Calculated properties

compound	symmetry	theory	remark	formation energy [eV/atom]	lab value
TiSiGe	F222, orthorhombic	DFT-PBEsol	-	-0.57	-
CuZn5O6	P3m1	SevenNet-0 (machine-learned potential)	-	-1.29	-
HfSiC2	Pm, monoclinic	PET-OMat-S (machine-learned potential)	-	-0.30	-
ordered BaSi0.5Ge0.5F6	C2/m, monoclinic	optB86b-vdW	doubtful: it includes the strain energy of another functional's geometry	-3.44	-
NbW2Re	P4mm, tetragonal	PET-OMat-S (machine-learned potential)	-	-0.08	-
Ni2B	I4/mcm	DFT-PBE	doubtful: it includes the strain energy of another functional's geometry	-0.28	formation enthalpy = -63.8 kJ/mol (tetragonal, 298 K)
Ag2MnSnS4	I-42m, tetragonal	DFT (LDA)	-	-0.36	-
PtPdTe4	P2_1/c, monoclinic	AM05	doubtful: it includes the strain energy of another functional's geometry	-0.26	-
NaLaW2Se8	I-4	PET-OMat-S (machine-learned potential)	-	-0.62	-
K4BiPCl12	R-3m, rhombohedral	MACE-MPA-0 (machine-learned potential)	-	-1.42	-
NaMgVO4	Cmcm, orthorhombic	rev-vdW-DF2	doubtful: it includes the strain energy of another functional's geometry	-2.62	-
PbGe7	Amm2	rev-vdW-DF2	-	0.12	-
SnWO5	Pmn2_1, orthorhombic	DFT (LDA)	-	-2.13	-
GeZr2O6	C2, monoclinic	SevenNet-l3i5 (machine-learned potential)	doubtful	-2.61	-
GeSi2O6	C222, orthorhombic	DFT-r2SCAN	doubtful: it includes the strain energy of another functional's geometry	-2.58	-
ordered GaTe0.5Se0.5	P-6m2, hexagonal	r²SCAN+D3(BJ)	-	-0.52	-
TiWO4	I-4m2, tetragonal	DFT-r2SCAN	-	-2.57	-
TaWS2Se2	P3m1, trigonal	r²SCAN+rVV10	doubtful: it includes the strain energy of another functional's geometry	-0.91	-
Ca3Hf3Sn2C2	P-4m2, tetragonal	WC	doubtful: it includes the strain energy of another functional's geometry	-0.38	-
Zr3WN4	P-6m2	RPBE	doubtful: it includes the strain energy of another functional's geometry	-1.24	-
ordered KCl0.5I0.5	Amm2, orthorhombic	DFT (LDA)	-	-2.11	-
Ta2Nb4O15	Cm, monoclinic	SevenNet-l3i5 (machine-learned potential)	-	-2.59	-
TaSi2CGe2	P3m1, trigonal	DFT-r2SCAN	doubtful: it includes the strain energy of another functional's geometry	0.34	-
Cr4MnIn	P6_3mc, hexagonal	DFT-PBE	-	0.31	-